Computed values

PBEsol (partly with r2SCAN force constants) + T-matrix and Boltzmann transport gives a fluorine-on-carbon substitution in 4H-SiC (4H, C(h) site, q = +1, F off-center, no phonon–carrier scattering, orientational average) (remark: the same calculation in r2SCAN missed its lab check on dopants that give free carriers; the defect's scattering is probably a little low; from a small supercell, whose images affect the defect strongly; rough, as an atom is too loosely held to be harmonic) a lattice thermal conductivity at 300 K for a defect concentration of 1 × 10¹⁷ cm⁻³ of 420 W m-1 K-1, a phononic thermal conductivity at 300 K with 1 × 10¹⁸ defects per cubic centimeter of 388 W m-1 K-1, a lattice thermal conductivity κ_l (300 K, 1e19 defects/cm³) of 284 W m-1 K-1 and a κ_latt(300 K) at a defect concentration of 1×10²⁰ cm⁻³ of 136 W m-1 K-1. r2SCAN + T-matrix and Boltzmann transport predicts that an iron-on-gallium substitution in β-Ga2O3 (octahedral Ga site, neutral, 5 unpaired electrons, averaged over directions) (remark: this method missed its lab check; leaves out scattering by the defect's spin or reorientation; the change in the bonds probably reaches beyond the atoms calculated) has a lattice thermal conductivity at 300 K for a defect concentration of 1 × 10¹⁷ cm⁻³ of 18.7 W m-1 K-1, a phononic thermal conductivity at 300 K with 1 × 10¹⁸ defects per cubic centimeter of 18.7 W m-1 K-1, a lattice thermal conductivity κ_l (300 K, 1e19 defects/cm³) of 18.7 W m-1 K-1, a κ_latt(300 K) at a defect concentration of 1×10²⁰ cm⁻³ of 18.6 W m-1 K-1 and a κ_L at 300 K with 1 × 10²¹ defects/cm³ of 17.7 W m-1 K-1. PBEsol (partly with r2SCAN force constants) + T-matrix and Boltzmann transport gives Sc on Al's site in α-Al2O3 (R-3c) (neutral, averaged over directions) (remark: the same calculation in r2SCAN missed its lab check) a lattice thermal conductivity at 300 K for a defect concentration of 1 × 10¹⁷ cm⁻³ of 36.5 W m-1 K-1, a phononic thermal conductivity at 300 K with 1 × 10¹⁸ defects per cubic centimeter of 36.4 W m-1 K-1, a lattice thermal conductivity κ_l (300 K, 1e19 defects/cm³) of 35.9 W m-1 K-1, a κ_latt(300 K) at a defect concentration of 1×10²⁰ cm⁻³ of 32.1 W m-1 K-1 and a κ_L at 300 K with 1 × 10²¹ defects/cm³ of 21.3 W m-1 K-1. PBEsol (partly with r2SCAN force constants) + T-matrix and Boltzmann transport predicts that a fluorine-on-oxygen substitution in ZnInGaO4 (R3m, no. 160) (ordered model, O site with 1 Ga and 3 Zn neighbors, q = +1, defect density 1e20 cm⁻³, without phonon-carrier scattering, isotropic average) (remark: the same calculation in r2SCAN missed its lab check on dopants that give free carriers; the defect's scattering is probably a little low; the real, disordered material conducts heat much less well) has a phonon thermal conductivity at 300 K with mean free paths limited to 20 nm by boundary scattering of 4.96 W m-1 K-1, a phonon thermal conductivity at 300 K with mean free paths limited to 100 nm by boundary scattering of 8.44 W m-1 K-1 and a phonon thermal conductivity at 300 K with mean free paths limited to 1000 nm by boundary scattering of 14.1 W m-1 K-1.